| Crystal | Symmetry | System | Functional | Result |
|---|---|---|---|---|
| Hg₂STe | Cm | at the lattice parameters of Cd₂STe | DFT (r2SCAN) | mean nearest-neighbour (NN) spacing 2.620 Å; average nearest-neighbor distance at the 4-coordinate Hg site 2.701 Å |
| Ti3VO6 | Pm | +2% uniaxial strain along [010], other dimensions held | DFT-PBEsol | mean nearest-neighbour (NN) spacing 1.976 Å; smallest first-neighbour distance of oxygen 1.920 Å; longest O–X distance (X = first-shell neighbor) 2.143 Å |
| tantalum niobium molybdenum phosphide TaNbMoP₃ | P3m1 | ε_biax = +2% in the (0001) plane, all other strains zero | DFT-PBEsol | mean nearest-neighbour (NN) spacing 2.511 Å; smallest first-neighbour distance of tantalum 2.538 Å; longest Ta–X distance (X = first-shell neighbor) 2.543 Å |
| gallium aluminum nitride GaAlN₂ | P3m1 | ε_biax = +2.25% in the (0001) plane, all other strains zero | DFT-PBE | mean nearest-neighbour (NN) spacing 1.946 Å; smallest first-neighbour distance of gallium 1.984 Å; longest Ga–X distance (X = first-shell neighbor) 2.001 Å |
| RuCoPt2Si8 | P4mm | on the lattice of RuCoNi2Si8 | DFT-PBEsol | mean nearest-neighbour (NN) spacing 2.312 Å; average nearest-neighbor distance at the 8-coordinate Pt site 2.396 Å |
| indium gallium aluminum phosphide In₄GaAlP₆ | Cm | +2.25% [001]/[010] shear strain | DFT-PBEsol | mean nearest-neighbour (NN) spacing 2.459 Å; smallest first-neighbour distance of gallium 2.393 Å; longest Ga–X distance (X = first-shell neighbor) 2.398 Å |
| tin cadmium oxide Sn₅Cd₃O₈ | Cm | at the lattice parameters of Sn₅Ge₃O₈ | rVV10 | mean nearest-neighbour (NN) spacing 2.190 Å; average nearest-neighbor distance at the 2-coordinate Cd site 2.264 Å |
| Ag2PbPBr | Cmmm | on the lattice of K2PbPBr | DFT (r2SCAN) | mean nearest-neighbour (NN) spacing 2.675 Å; average nearest-neighbor distance at the 8-coordinate Ag site 3.497 Å |
| tin germanide Sn₃Ge₅ | P3m1 | uniaxial ε_[11-20] = +2.25%, ε_⊥ = 0 | DFT-PBEsol | mean nearest-neighbour (NN) spacing 2.585 Å; smallest first-neighbour distance of germanium 2.511 Å; longest Ge–X distance (X = first-shell neighbor) 2.657 Å |
| TiTaGeSi₃ | C2 | at the lattice parameters of HfTiGeSi₃ | DFT-PBE | mean nearest-neighbour (NN) spacing 2.618 Å; average nearest-neighbor distance at the 10-coordinate Ta site 2.784 Å |
| In₃N₂P | Cm | +5.4% [001]/[010] shear strain | DFT-PBE | mean nearest-neighbour (NN) spacing 2.252 Å; smallest first-neighbour distance of phosphorus 2.457 Å; longest P–X distance (X = first-shell neighbor) 2.541 Å |
| Ge₂CO₂ | - | isolated sheet, strained -3% along both in-plane axes | DFT-PBEsol | mean nearest-neighbour (NN) spacing 1.818 Å; vertical height h between the lowest and highest atoms 4.311 Å; smallest first-neighbour distance of carbon 1.910 Å; longest C–X distance (X = first-shell neighbor) 1.910 Å |
| strontium lead tin fluoride Sr₂PbSnF₈ | P4mm | at the lattice parameters of Ba₂PbSnF₈ | PBE+D3(BJ) | mean nearest-neighbour (NN) spacing 2.325 Å; mean radius of the first coordination shell around the strontium site 2.791 Å |
| cadmium chloride CdCl₂ | - | isolated sheet, strained +0.8% along both in-plane axes | DFT-PBEsol | mean nearest-neighbour (NN) spacing 2.636 Å; vertical height h between the lowest and highest atoms 2.843 Å; smallest first-neighbour distance of chlorine 2.636 Å; longest Cl–X distance (X = first-shell neighbor) 2.636 Å |
| LaOBiSe₂ | P4/nmm | at the lattice parameters of LaOBiS₂ | PBE+D3(BJ) | mean nearest-neighbour (NN) spacing 2.551 Å; mean radius of the first coordination shell around the selenium site 2.802 Å |
| barium lead zirconium oxide BaPbZr₂O₆ | Pmm2 | +4.5% [001]/[100] shear strain | DFT-PBE | mean nearest-neighbour (NN) spacing 2.176 Å; smallest first-neighbour distance of lead 2.406 Å; longest Pb–X distance (X = first-shell neighbor) 2.769 Å |
| Cd₂SSe | P3m1 | uniaxial ε_[0001] = +3%, ε_⊥ = 0 | DFT-PBE | mean nearest-neighbour (NN) spacing 2.630 Å; smallest first-neighbour distance of selenium 2.680 Å; longest Se–X distance (X = first-shell neighbor) 2.733 Å |
| beta-Ga2O3 | C2/m | +1.5% biaxial strain in the (010) plane, other dimensions held | DFT-PBEsol | mean nearest-neighbour (NN) spacing 1.882 Å; smallest first-neighbour distance of gallium 1.850 Å; longest Ga–X distance (X = first-shell neighbor) 2.097 Å |
| tantalum vanadium oxide Ta₃VO₁₀ | Pm | at the lattice parameters of Ta₃NbO₁₀ | DFT-PBE | mean nearest-neighbour (NN) spacing 1.874 Å; average nearest-neighbor distance at the 6-coordinate V site 1.977 Å |
| Mg2ZnO3 | P-6m2 | +1% biaxial strain in the (0001) plane, other dimensions held | DFT (r2SCAN) | mean nearest-neighbour (NN) spacing 2.027 Å; smallest first-neighbour distance of magnesium 2.027 Å; longest Mg–X distance (X = first-shell neighbor) 2.128 Å |
| eta2-CuAl | - | uniaxial ε_[001] = +2.4%, ε_⊥ = 0 | DFT (LDA) | mean nearest-neighbour (NN) spacing 2.438 Å; smallest first-neighbour distance of copper 2.358 Å; longest Cu–X distance (X = first-shell neighbor) 2.785 Å |
| lead zirconium titanium oxide Pb₃Zr₂TiO₉ | Amm2 | ε_biax = -1.5% in the (001) plane, all other strains zero | DFT-PBE | mean nearest-neighbour (NN) spacing 2.058 Å; smallest first-neighbour distance of zirconium 1.988 Å; longest Zr–X distance (X = first-shell neighbor) 2.258 Å |
| cesium manganese sulfide Cs₂MnS₂ | Ibam | uniaxial ε_[001] = +2%, ε_⊥ = 0 | DFT-PBE | mean nearest-neighbour (NN) spacing 2.910 Å; smallest first-neighbour distance of sulfur 2.464 Å; longest S–X distance (X = first-shell neighbor) 2.464 Å |
| Fe₄CoPt₂Ni intermetallic | Amm2 | +1.8% [001]/[010] shear strain | DFT-PBEsol | mean nearest-neighbour (NN) spacing 2.498 Å; smallest first-neighbour distance of cobalt 2.439 Å; longest Co–X distance (X = first-shell neighbor) 2.719 Å |
| Sn₂SeS₃ | - | isolated sheet, strained +0.75% along both in-plane axes | DFT-PBE | mean nearest-neighbour (NN) spacing 2.633 Å; vertical height h between the lowest and highest atoms 3.267 Å; smallest first-neighbour distance of sulfur 2.615 Å; longest S–X distance (X = first-shell neighbor) 2.621 Å |
| platinum cobalt silicide PtCoSi₂ | P2₁/m | at the lattice parameters of PtPdSi₂ | DFT-PBE | mean nearest-neighbour (NN) spacing 2.387 Å; average nearest-neighbor distance at the 10-coordinate Co site 2.646 Å |
| tin oxide SnO | - | isolated sheet, strained +2% along both in-plane axes | DFT-PBEsol | mean nearest-neighbour (NN) spacing 2.247 Å; vertical height h between the lowest and highest atoms 2.305 Å; smallest first-neighbour distance of oxygen 2.247 Å; longest O–X distance (X = first-shell neighbor) 2.247 Å |
| SnHfS₂Se₂ | - | isolated sheet, strained +1.6% along both in-plane axes | DFT-PBEsol | mean nearest-neighbour (NN) spacing 2.608 Å; vertical height h between the lowest and highest atoms 3.171 Å; smallest first-neighbour distance of hafnium 2.546 Å; longest Hf–X distance (X = first-shell neighbor) 2.728 Å |
| Ga3Ge2 | P4/mbm | on the lattice of Al3Ge2 | DFT-PBE | mean nearest-neighbour (NN) spacing 2.733 Å; mean radius of the first coordination shell around the gallium site 3.060 Å |
| GeBr₄ | P-43m | ε_biax = +4.5% in the (001) plane, all other strains zero | r²SCAN+D3(BJ) | mean nearest-neighbour (NN) spacing 2.282 Å; smallest first-neighbour distance of germanium 2.282 Å; longest Ge–X distance (X = first-shell neighbor) 2.282 Å |
| Sn3S5Se | P3m1 | -2.25% biaxial strain in the (0001) plane, other dimensions held | PBE+D3(BJ) | mean nearest-neighbour (NN) spacing 2.577 Å; smallest first-neighbour distance of sulfur 2.565 Å; longest S–X distance (X = first-shell neighbor) 2.569 Å |
| Mo₂Ti₂C₃Si | P6₃/mmc | ε_biax = -2.4% in the (0001) plane, all other strains zero | DFT-PBE | mean nearest-neighbour (NN) spacing 2.167 Å; smallest first-neighbour distance of titanium 2.056 Å; longest Ti–X distance (X = first-shell neighbor) 2.056 Å |